First-principles data

Within r²SCAN+U, quasi-harmonic to first order, MgMnF4 in #65 is found to have a thermal expansion along c at 300 K by r2SCAN+U of 14.2 10⁻⁶/K.
Within Boltzmann equation in PET-MAD, on a structure that the potential relaxed and DFT didn't, ThCoBi in #216 (temperature: 300) is found to have a share of the lattice thermal conductivity that is tunnelling between modes at 300 K by the Boltzmann equation in a learned potential of 4.00 %, a share of the heat-carrying phonons' scattering that is by four-phonon collisions at 300 K by the Boltzmann equation in a learned potential of 12.0 %, a free path beyond which half of the heat is carried at 300 K by the Boltzmann equation in a learned potential of 13.9 nm, a lattice thermal conductivity along a at 300 K by the Boltzmann equation in a learned potential of 6.98 W/(m K), a lattice thermal conductivity along b at 300 K by the Boltzmann equation in a learned potential of 6.98 W/(m K) and a lattice thermal conductivity along c at 300 K by the Boltzmann equation in a learned potential of 6.98 W/(m K).
TiMoN2 in #59 (spin-orbit: if heavy) was studied in phonons alone in r²SCAN, at 300 K, where its phonon-limited resistivity at 300 K in r2SCAN, with any correction for spin-orbit coupling equals 26.48 μΩ cm and its mean free path of electrons at 300 K in r2SCAN, with any correction for spin-orbit coupling equals 14.7 nm.
Within DFT-r2SCAN, the (101) Mg5HgSi surface in #123 is found to have a work function of 3.19 eV.
Within DFT-r2SCAN, SrTa2Si4O14 in #7 is found to have a volume of 14.2 Å³/atom.
4H-AlN was studied in G0W0@r²SCAN, where its calculated least direct gap by G0W0 with spin-orbit coupling equals 6.35 eV and its calculated excess of the least direct gap over the band gap by G0W0 with spin-orbit coupling equals 0.24 eV.
Within r²SCAN+rVV10, Al2SbAs in #122 is found to have a shear modulus of 38 GPa and a Young's modulus of 95 GPa.
Within DFT-r2SCAN, the (010) surface of TlAuTe in Pbca (remark: perhaps lowered by a distortion) is found to have a surface energy of 0.15 J/m2.
Within DFT-r2SCAN, AlTaO4 in Cmmm is found to have a shear modulus of 134 GPa and a Young's modulus of 338 GPa.
Within r²SCAN+rVV10, MgGa2Te2 in #141 is found to have a shear modulus of 18 GPa and a Young's modulus of 48 GPa.
Within DFT-r2SCAN, NbRuB in #51 is found to have a formation energy of -0.63 eV/atom.
In4Se3 in #58 (temperature: 600, bands: hse06, carriers: electrons, doping: 19) was studied in strained cells' stresses (r²SCAN), where its longitudinal modulus, as AMSET was given it equals 50 GPa.
Within r²SCAN+rVV10, Be4TeS3 in I-42m is found to have a volume of 16.1 Å³/atom.
Within r²SCAN+rVV10, the (320) MgGaAsTe surface in #29 is found to have a surface energy of 0.55 J/m2.
Within DFT-r2SCAN, Ni2BeSi2 in #164 is found to have a volume of 11.2 Å³/atom.
YAl3C3 in #194 was studied in DFT-HSE06, where its calculated band gap equals 0.60 eV.